monoclinic HfO2(001) after amination to coverages of 3.8 nm⁻² bridging NH2 and 3.8 nm⁻² bridging OH, reaction O-H* + HfCl4 → O-HfCl3* + HCl at a full inhibitor layer of aniline (bound by aniline + NH2* → C6H6N* + NH3; 3.8 per nm²), 1.06 nm² cell by ωB97M-V//r2SCAN+rVV10 (remark: not checked against measurements; the slab has a lower form) → reaction energy from the separated reactants to the separated products -0.59 eV